Computed values

PBEsol on r²SCAN geometries gives the recoil ejection of RuO from the surface of (101̄0)-oriented ruthenium with 13.1 × 10¹⁴ oxygen atoms/cm² added to its bare surface (RuO kicked as a unit along the outward surface normal, shared ligands included, bound by 8 Ru-Ru, 2 Ru-O and 2 O-Ru bonds, Ru 1.59 Å below the topmost atom, 0.92 nm² supercell, T = 0 K) (remark: the same calculation in r2SCAN missed its lab check on differences between elements' cohesive energies) an unrelaxed removal energy of neutral RuO (all atoms fixed) of 10.55 eV.
LAK on r²SCAN geometries gives an O atom (bonded to 3 In and 1 Ga; 3.62 Å from the defect) at interstitial H (charge +1; as a hydroxyl; nearest metals Ga at 2.3 Å, In at 2.7 Å, In at 2.7 Å, In at 2.9 Å and In at 2.9 Å) in amorphous oxide with a metal composition of In:Ga:Zn = 3:1:2 (remark: such values missed their lab check; a learned potential made the glass; includes a lasting rearrangement of the glass) a C_Q (e²qQ/h) of ¹⁷O of 1.55 MHz.
rev-vdW-DF2 predicts that the band of the symmetric C-H stretch of CH3 bonded to Si (the higher in wavenumber of 2 such; one mode per cell) at the reacting site after the step SiMe2(NMe2)2 → SiMe2(NMe2)* + NMe2* on bare (1̄11) surface of monoclinic HfO₂ (cell area 1.3 nm²) (remark: not checked against measurements; the product may have lower forms) has an infrared intensity per cell for polarization perpendicular to the surface of 0.3 km/mol.
ωB97X-D3(BJ) predicts that gaseous La(NHMe)3 (name: tris(methylamido)lanthanum) has a central atom–ligand distance d(La–N) of 2.303 angstrom and a N–La–N angle of 120 °.
r²SCAN+rVV10 gives the reaction AlCl3(g) → AlCl2* + Cl* (dissociative adsorption; the two halves go to the two atoms of one dimer) at whichever two nearby dimer atoms give the lowest path (bare Si and bare Si) on clean silicon (001) surface with the 2×1 reconstruction (2.36 nm² supercell) (remark: the saddle may be that of another motion) a saddle-point distance R(Al···Si) of the bond formed in the reaction of 2.42 angstrom, a saddle-point distance R(Cl···Si) of the bond formed in the reaction of 2.09 angstrom and a saddle-point distance R(Al···Cl) of the bond broken in the reaction of 3.85 angstrom.
HSE06 on r²SCAN+rVV10 geometries predicts that wurtzite-type Al₀.₆₇Sc₀.₃₃N with magnesium substituted on 2.08% and silicon on 2.08% of the cation sites (unstressed, one Al₃₀Sc₁₆SiMgN₄₈ SQS, +P to −P along the lowest unconstrained path located, 48 f.u. switched) (remark: not checked against measurements) has a switching barrier Eb of 58.9 meV per formula unit.
HISS gives vacant O site in amorphous InGaZnO₄ (270 K/ps quench) (168-atom model no. 8) (remark: a learned potential made the glass; not checked against measurements) an EC − ε(+2/0) with each charge state at its lowest-energy site of 0.17 eV.
r²SCAN on r²SCAN+rVV10 geometries gives reacted WCl5 (split into ClW (on Ta) and 4 × Cl (on Ta)) on uncovered (110) face of tantalum (adsorbed at an areal density of 0.81/nm²) (remark: other products may be lower) a work function after adsorption of 4.93 eV.
DFT-r2SCAN predicts that a Zn atom (bonded to 4 O; 3.16 Å from the defect) at interstitial H (charge -1; as a hydroxyl; nearest metals Zn at 2.5 Å, Zn at 2.6 Å, Zn at 3.0 Å, Ga at 3.0 Å and Zn at 3.2 Å) in amorphous GaZnO_x (Ga/Zn = 1/1) (remark: not checked against measurements; a learned potential made the glass; metals trap two of the electrons; without the cell's charged background, about 0.2 eV higher per unit of positive charge; with the core hole its sign may differ) has an initial-state ΔBE(Zn 1s) vs. the Zn mean in the defect-free film of -0.56 eV and a ΔEB(Zn 1s, initial state) with respect to the same site in the defect-free cell of -0.56 eV.
PBEsol on r²SCAN geometries predicts that silver diffusion by exchange with a vacancy in cubic trimolybdenum silicide (Mo₃Si) in Pm3̄n (Mo-site substitutional–vacancy pair, vacancy also on the Mo site) (remark: the same calculation in r2SCAN missed its lab check; an upper bound) has a Q at fixed vacancy concentration of 1.89 eV.
G0W0@ωB97X-D3(BJ)//ωB97X-D3(BJ) predicts that gaseous SnO(OH) (name: hydroxooxotin) (remark: not checked against measurements) has an EB of occupied level 13 (numbered from the HOMO, degenerate levels grouped) of 29.5 eV and an EB of occupied level 14 (numbered from the HOMO, degenerate levels grouped) of 30.3 eV.
rev-vdW-DF2 gives the reaction NH2N* → NH2* + N* on Rh(100) a r‡(N–N), breaking bond of 1.98 angstrom, an abs(ν_imag) at the TS, rigid slab of 349 cm-1, a Bader charge on the adsorbate in the transition state (net) of -0.59 e and a ZPE correction to the forward barrier of -0.05 eV.
r²SCAN molecular dynamics predicts that the recoil ejection of F from the surface of (100)-oriented aluminum with 12.6 × 10¹⁴ fluorine atoms/cm² added to its bare surface (1.27 nm² slab at 0 K, outermost F with 2 bonds to substrate Al, launched at 9.717 eV along the outward normal, single run) (remark: the fragment may still share charge with the slab where its flight was stopped) has a potential energy change at 5.56 fs of 1.44 eV, a potential energy change at 11.84 fs of 3.57 eV, a potential energy change at 17.94 fs of 4.93 eV, a potential energy change at 26.51 fs of 6.05 eV, a potential energy change at 36.59 fs of 6.74 eV and a potential energy change at 46.11 fs of 6.93 eV.
LAK with a full core hole on r²SCAN geometries predicts that an O atom (neighbours Ga at 1.80 Å (which has 4 O), Ga at 2.03 Å (3 O), In at 2.11 Å (5 O); 3.17 Å from the defect) at an O vacancy (charge 0; the missing O was bonded to 1 In and 3 Ga; nearest metals Ga at 1.5 Å, Ga at 2.0 Å, Ga at 2.4 Å, In at 2.5 Å and Ga at 3.2 Å) in amorphous oxide with a metal composition of In:Ga:Zn = 1:4:1 (spectrum broadened by 1 eV, photon energies calibrated using the experimental ZnO peak) (remark: not checked against measurements; a learned potential made the glass) has an O K-edge absorption cross section at the 1st of 3 peaks of 0.83 Mb, an oxygen K-edge photoabsorption cross section at peak 2 of 3 of 1.00 Mb and an O K-edge absorption cross section at the 3rd of 3 peaks of 0.42 Mb.
ωB97M-V//ωB97X-D3(BJ) gives gaseous Mg(NHMe)(NEtMe) (name: (ethylmethylamido)(methylamido)magnesium) a change in cation energy upon geometry optimization from the neutral structure of -0.27 eV.
LAK ΔSCF on r²SCAN geometries gives a Zn atom (with a share of the trapped electrons; neighbours O at 1.95, 2.00 and 2.15 Å; nearest metal In at 2.72 Å; 1.75 Å from the defect) at an O vacancy (charge 0; the missing O was bonded to 2 In and 2 Zn; nearest metals In at 1.5 Å, Zn at 1.8 Å, Zn at 2.2 Å, Ga at 3.0 Å and In at 3.1 Å) in amorphous In-Ga-Zn oxide (In:Ga:Zn = 1:1:4) (remark: not checked against measurements; a learned potential made the glass) a XPS chemical shift ΔEb of the Zn 2p level relative to its mean in the defect-free film of 0.22 eV.
HSE06-D3//r²SCAN+rVV10 predicts that H₂ adsorbed on an α-cristobalite SiO₂(101) slab carrying 4.9 F per nm² (coverage 0.61 × 10¹⁴ cm⁻², molecular state) (remark: not checked against measurements) has an adsorbate binding energy Eb (more negative = stronger binding) of -0.08 eV.
DFT-r2SCAN predicts that cation-deficient wurtzite Zn₀.₆₇Mg₀.₃₃O with 4.17% of cation sites vacant to compensate Ge on 4.17% of cation sites (fully relaxed, single Zn₂₈Mg₁₆Ge₂O₄₈ SQS) (remark: not checked against measurements) has an a of 3.255 angstrom and a lattice parameter c of 5.147 angstrom.
PBEsol ΔSCF on r²SCAN+rVV10 geometries predicts that a surface Cu atom (bonded to 8 Cu, and to 2 C of the adsorbate; 0.2 Å above the adsorbate-free surface's top heavy atom) beside intact adsorbed hexafluoroacetylacetone (enol) on uncovered (100) face of copper (adsorbed at an areal density of 0.99/nm²) (remark: its lab check passed, but had no case like this) has a Cu 2p3/2 core-level binding energy relative to EF (calibrated against one experimental peak) of 932.70 eV and a ΔBE(Cu 2p3/2) vs. the substrate peak of -0.11 eV.
DFT-r2SCAN predicts that Li-Ga co-doped h-BN-like ZnO (25% Li, 25% Ga of cation sites), constrained to be planar (fully relaxed, single Zn₂₄Li₁₂Ga₁₂O₄₈ SQS) (remark: not checked against measurements) has a ΔE vs. wurtzite (B4) of 77.2 meV per formula unit.
ωB97M-V/SMD//B3LYP-D4 with 12 explicit outer waters predicts that the aqueous equilibrium [CeF4(H2O)3]⁻ ⇌ [CeF4(OH)(H2O)]²⁻ + H2O + H⁺ (remark: this method missed its lab check; the method's mean absolute error on like measurements is 1.6 log units) has a pK_a at 25 °C of 12.6 and a standard reaction free energy ΔG° at 25 °C of 72.0 kJ/mol.
PBE0-D3(BJ)/SMD//B3LYP-D4 predicts that the aqueous cleavage of the Si-N bond of Si(CH2SiH3)(OH)2-NHSiH3 (a cluster model of SiCN) by OH⁻ with N(CH3)4⁺ (3 further explicit waters, etchant at 1 mol/L, its parts already together, associative path) (remark: this method missed its lab check; the change with temperature is unreliable; ωB97M-V's Si-N barriers are far below those from measured etch rates) has a log10 of the Eyring rate constant per bond (s⁻¹) at 80 °C and 1 M preassociated etchant of 2.1.
LAK on r²SCAN geometries gives a Ga atom (bonded to 4 O; 3.98 Å from the defect) at an O vacancy (charge 0; the missing O was bonded to 3 Ga; nearest metals Ga at 1.5 Å, Ga at 1.6 Å, Ga at 2.1 Å, Ga at 3.6 Å and Ga at 3.7 Å) in amorphous Ga-Zn oxide (Ga:Zn = 5:1) (remark: such values missed their lab check; a learned potential made the glass) a NQCC C_Q for Ga-71 of -13.9 MHz.
PBEsol with a finer k-mesh on r²SCAN+rVV10 geometries gives an MFM capacitor at V = 0 (film: Pca21 Hf₀.₅Zr₀.₅O₂ (001), both electrodes: Mo (110)) (8 cation planes thick, ordered alloy, bcc Mo strained to fit the film, single domain, polarization counted from cubic fluorite, with Sn in place of all the outermost cations at its top interface, at the bottom electrode) (remark: the same calculation in r2SCAN+rVV10 missed its lab check; an interface reacted; includes any change in the interface's bonding) a ΔΦB for electrons (P away from electrode − P toward electrode) of 0.09 eV.